Calculated properties

HSE06+SOC gives hole transport in defect chalcopyrite HgGa$_2$Se$_4$ a 900 K Seebeck coefficient when doped to 1e+18 carriers per cubic centimeter of 691 μV/K, a 900 K Seebeck coefficient when doped to 1e+19 carriers per cubic centimeter of 494 μV/K, a 900 K Seebeck coefficient when doped to 1e+20 carriers per cubic centimeter of 306 μV/K and a 900 K Seebeck coefficient when doped to 1e+21 carriers per cubic centimeter of 148 μV/K.